We ran GGA-PBEsol on AgNi8In3 (R3m) (+1.5% biaxial strain in the (10-10) plane) and found that its volume is 13.3 Å³ per atom. When BiPb2Pd8 (No. 12) is calculated with rev-vdW-DF2, the density of states within about 0.4 eV of the Fermi level is 0.530 states/eV per atom. When BiInO8V2 (No. 82) is calculated with GAM, the energy of formation is -1.69 eV per atom. When Ca5Hg5LiSn (No. 44) (lattice fixed to that of LiCa5Zn5Sn) is calculated with r²SCAN, the mean distance to the nearest neighbour is 3.005 Å and the mean distance from the Hg site to its first shell of neighbours is 3.213 Å.